First-principles data

According to r²SCAN, tetragonal Ti₄NbGa₃ (space group I4/mcm) has a states at the Fermi level per eV per atom of its element (Ti 3d) of 0.94, a states at the Fermi level per eV per atom of its element (Nb 4d) of 0.77, a states at the Fermi level per eV per atom of its element (Ga 4s) of 0.014 and a states at the Fermi level per eV per atom of its element (Ga 4p) of 0.15.
According to r²SCAN, orthorhombic Au₆SnSb₂ (space group Fdd2) has a states at the Fermi level per eV per atom of its element (Au 5d) of 0.099, a states at the Fermi level per eV per atom of its element (Sn 5s) of 0.073, a states at the Fermi level per eV per atom of its element (Sn 5p) of 0.37, a states at the Fermi level per eV per atom of its element (Sb 5s) of 0.037 and a states at the Fermi level per eV per atom of its element (Sb 5p) of 0.55.
According to r²SCAN, tetragonal La₈RuRh₅ (space group I4̄) has a states at the Fermi level per eV per atom of its element (La 5d) of 0.51, a states at the Fermi level per eV per atom of its element (La 4f) of 0.047, a states at the Fermi level per eV per atom of its element (Ru 4d) of 0.23 and a states at the Fermi level per eV per atom of its element (Rh 4d) of 0.13.
At the r²SCAN level, hexagonal BaAuIn (space group P6̄2m) shows a states at the Fermi level per eV per atom of its element (Ba 5d) of 0.69, a states at the Fermi level per eV per atom of its element (Au 5d) of 0.076, a states at the Fermi level per eV per atom of its element (In 5s) of 0.043 and a states at the Fermi level per eV per atom of its element (In 5p) of 0.82.
According to r²SCAN, monoclinic Ca₂Au₇Ga₂ (space group C2/m) has a states at the Fermi level per eV per atom of its element (Ca 3d) of 0.33, a states at the Fermi level per eV per atom of its element (Au 5d) of 0.077, a states at the Fermi level per eV per atom of its element (Ga 4s) of 0.079 and a states at the Fermi level per eV per atom of its element (Ga 4p) of 0.53.
According to r²SCAN, Fe5Pd2Pt5 (space group C2/m) has a states at the Fermi level per eV per atom of its element (Fe 3d) of 0.59, a states at the Fermi level per eV per atom of its element (Pd 4d) of 0.39 and a states at the Fermi level per eV per atom of its element (Pt 5d) of 0.35.
According to r²SCAN, orthorhombic CuZnSb₂ (space group Amm2) has a states at the Fermi level per eV per atom of its element (Cu 3d) of 0.11, a states at the Fermi level per eV per atom of its element (Zn 3d) of 0.012, a states at the Fermi level per eV per atom of its element (Sb 5s) of 0.031 and a states at the Fermi level per eV per atom of its element (Sb 5p) of 0.44.
At the r²SCAN level, orthorhombic Pd₈Zn₂Se (space group Immm) shows a states at the Fermi level per eV per atom of its element (Pd 4d) of 0.31, a states at the Fermi level per eV per atom of its element (Zn 3d) of 0.006 and a states at the Fermi level per eV per atom of its element (Se 4p) of 0.51.